Calculated properties

| crystal | space group | case | theory | remark | result |
|---|---|---|---|---|---|
| thulium oxysulfide (Tm2O2S) | P-3m1, trigonal | holes | HSE06 | - | Seebeck coefficient at 900 K and a carrier concentration of 1e+18 cm⁻³ 726 uV/K; Seebeck coefficient at 900 K and a carrier concentration of 1e+19 cm⁻³ 527 uV/K; Seebeck coefficient at 900 K and a carrier concentration of 1e+20 cm⁻³ 329 uV/K; Seebeck coefficient at 900 K and a carrier concentration of 1e+21 cm⁻³ 137 uV/K |
| SrV(PO4)2 | C2/m, monoclinic | - | r²SCAN+U | has imaginary modes | maximum imaginary frequency in the phonon spectrum (given as negative) -55 cm^-1; frequency of the highest phonon mode 1187 cm^-1 |
| Ba5Bi2OTe | P4/mmm | - | HSE06 + SOC | - | intrinsic carrier concentration at 300 K 1.8e+15 cm^-3; intrinsic carrier concentration at 600 K 2.5e+17 cm^-3; intrinsic carrier concentration at 900 K 1.9e+18 cm^-3 |
| AlCrS3 | Pnma | at 600 K | r²SCAN | - | median vg of heat-carrying phonons along the direction of lowest κ 2.4 km/s; median phonon lifetime (heat-carrying modes, minimum-κ direction) 38 ps |
| 2H delafossite silver indium oxide | - | - | r²SCAN + SOC | The undoped crystal's own electrons and holes change the coefficient by 10 μV/K or more up to 10¹⁸ per cm³ at 600 K and up to 10¹⁹ at 900 K, and the second set's often at heavier doping and lower temperature too. Those values, of which some even have their sign reversed, hang on the gap, and on giving electrons and holes the same relaxation time. r2SCAN usually makes a gap too narrow. HSE06 gives these bands a gap of 1.64 eV | σa/τ (undoped, 600 K) 0.012 ×10¹⁸ per Ω m s; σa/τ (undoped, 900 K) 0.20 ×10¹⁸ per Ω m s; relaxation-time-normalized electrical conductivity of the undoped crystal parallel to the c axis at 600 K 0.014 ×10¹⁸ per Ω m s; relaxation-time-normalized electrical conductivity of the undoped crystal parallel to the c axis at 900 K 0.24 ×10¹⁸ per Ω m s |
| MgZnSnO4 | Imma, orthorhombic | at T = 300 K | r²SCAN | - | lattice thermal conductivity κL 20 W/(m K); lattice contribution to thermal conductivity in the isotopically pure limit 21 W/(m K); κph with boundary scattering for 100 nm grains 9.0 W/(m K); thermal diffusivity α (lattice only) 7.3 mm²/s; constant-volume heat capacity 2.74 MJ/(m³ K); specific-heat-weighted anharmonic phonon linewidth in percent of frequency 1.2 |
| SrCaZnP2 | Cmc21 | at 600 K | r²SCAN | - | κL along a in a single 100 nm grain 1.8 W/(m K); grain-interior phonon thermal conductivity parallel to b at 100 nm grain size 0.54 W/(m K); κL along c in a single 100 nm grain 0.85 W/(m K) |
| LaYMg2Ag4 | R-3m, rhombohedral | - | r²SCAN | - | electrical resistivity along the a axis at 300 K 34 μΩ cm; c-axis resistivity at 300 K 50 μΩ cm |
| Y5Nb2O12 | C2/m, monoclinic | - | r²SCAN | - | vibrational contribution to the free energy at 50 K 62 meV per atom; vibrational contribution to the free energy at 100 K 61 meV per atom; vibrational contribution to the free energy at 200 K 52 meV per atom; vibrational contribution to the free energy at 298 K 36 meV per atom; vibrational contribution to the free energy at 600 K -52 meV per atom; vibrational contribution to the free energy at 1000 K -223 meV per atom |
| InAlSb2 | I-42d, tetragonal | - | r²SCAN + SOC | The undoped crystal's own electrons and holes change the coefficient by 10 μV/K or more up to 10¹⁸ per cm³ at 900 K, and the second set's often at heavier doping and lower temperature too. Those values hang on the gap, and on giving electrons and holes the same relaxation time. r2SCAN usually makes a gap too narrow. HSE06 gives these bands a gap of 1.15 eV | intrinsic carrier concentration at 600 K 2.6e+15 cm^-3; intrinsic carrier concentration at 900 K 1.3e+17 cm^-3 |
| CoScTe | F-43m, cubic | - | r²SCAN | - | average second-order on-site IFC of Co atoms 133 N/m; average second-order on-site IFC of Sc atoms 147 N/m; average second-order on-site IFC of Te atoms 182 N/m |
| Sr5TeSe4 | I4/m | - | r²SCAN+rVV10 | - | average Sr vibrational frequency ωav 114 cm^-1; average Te vibrational frequency ωav 102 cm^-1; average Se vibrational frequency ωav 118 cm^-1 |